Simulation summary

With r²SCAN, we obtain for interstitial F in α-quartz GeO2 (P3121) (in the lowest form on its migration path) (remark: a rival form or path lies close; not checked against measurements) a relaxation volume (charge +1, Fermi level at the valence band top) of 7.3 Å³ and a relaxation volume (charge +1, Fermi level at the conduction band bottom) of 14.0 Å³.

With r2SCAN-D4//ωB97X-D3(BJ), we obtain for the reactant adduct in the vapor-phase protolysis step Ta(CH3O)I4 + CH3OH → Ta(CH3O)2I3 + HI (singlet) (remark: not checked against measurements) an enthalpy at 298 K relative to the separated reactants of -79.0 kJ/mol.

With r2SCAN on HSE06 geometries, we obtain for the Ca–Mg complex (CaGa–MgGa) in α-GaN (charge -1, spin 1/2, about Cs symmetry, nucleus: Ga with 4 N at 1.90 to 1.97 Å, 3.43 Å from the atom with the most spin, mean of 2 alike) (remark: the isotropic part lacks core polarization; in a test radical the isotropic part was over 25% off the all-electron value) an isotropic ⁶⁹Ga hyperfine coupling a of -5.02 MHz and an axial ⁶⁹Ga hyperfine coupling b (A∥ = a + 2b) of 0.42 MHz.

With DLPNO-CCSD(T)/CBS//B3LYP-D4 plus ωB97M-V/SMD solvation, we obtain for the SiF3-CH2NH2 cluster (modelling a low-k film, as deposited or after a plasma) undergoing Si-C bond cleavage by OH⁻ in water (3 further explicit waters, etchant at 1 mol/L, associative path) (remark: this method missed its lab check) a Gibbs energy of the reactant complex relative to the separated reactants (25 °C) of 32.6 kJ/mol, a Gibbs energy of the first transition state relative to the separated reactants (Si-O forms and H transfer, 25 °C) of 43.7 kJ/mol, a Gibbs energy of the first intermediate relative to the separated reactants (adduct, 25 °C) of -62.0 kJ/mol, a Gibbs energy of the second transition state relative to the separated reactants (Si-O forms and H transfer, 25 °C) of -11.5 kJ/mol, a Gibbs energy of the second intermediate relative to the separated reactants (adduct, 25 °C) of -47.2 kJ/mol and a Gibbs energy of the third transition state relative to the separated reactants (Si-C breaks and H transfer, 25 °C) of 52.3 kJ/mol.

With r²SCAN, we obtain for polar orthorhombic Hf0.5Zr0.5O2 (space group 29) with cation-site Mg at 6.25% and compensating O vacancies on 3.12% of the O sublattice ((001) film at +2% biaxial strain, one quasi-random Hf15Zr15Mg2O62 cell, uniform polarization reversal with oxygen crossing the cation planes, through Pbcm) (remark: the same calculation in r2SCAN+rVV10 missed its lab check; real films switch at far lower fields) an intrinsic coercive field from the path's steepest slope (forward) of 28.2 MV/cm and an intrinsic coercive field from the path's steepest slope (backward) of 13.4 MV/cm.

Calculations on the C–vacancy complex (CSi–VN) in β-N4Si3 (on the N site with 3 Si neighbours at a mean 1.73 Å, net spin 0 μB at charge +1 and 1 μB at charge 0) with DD-r2SCAN (remark: such values missed their lab check) yield a relaxation energy (charge +1, from the geometry of charge 0) of 1.27 eV, a Huang Rhys factor (charge +1, from the geometry of charge 0) of 14, an effective phonon energy (charge +1, along the +1/0 configuration coordinate) of 87 meV, a relaxation energy (charge 0, from the geometry of charge +1) of 0.94 eV, a Huang Rhys factor (charge 0, from the geometry of charge +1) of 11 and an effective phonon energy (charge 0, along the +1/0 configuration coordinate) of 78 meV.

With DD-r2SCAN, we obtain for the S–vacancy complex (SN–VAl) in w-AlN (net spin 1 μB at charge -1 and 0 μB at charge -2) a transition level above valence band (-1/-2) of 3.05 eV and a transition level below conduction band (-1/-2) of 3.59 eV.

Calculations on the Y–vacancy complex (YHf–VO) in HfO4Si (I4_1/amd, tetragonal) (charge 0, spin 1/2, about Cs symmetry) with r2SCAN on HSE06 geometries (remark: this charge is never the stable one) yield a net spin on all the Hf atoms of 0.06 electrons, a net spin on all the O atoms of 0.33 electrons, a net spin on all the Si atoms of 0.55 electrons and a net spin on all the Y atoms of 0.06 electrons.